DFT results

At the DFT-r2SCAN level, Zr-doped Σ9 (114)[11̄0] symmetric tilt grain boundary of fcc Cu (solute swapped for a Cu atom 3.2 Å from the plane of the boundary, one per 1.08 nm² of boundary area) (remark: this method missed its lab check) shows an E_seg relative to a substitutional site in bulk Cu (negative if bound) of 0.00 eV.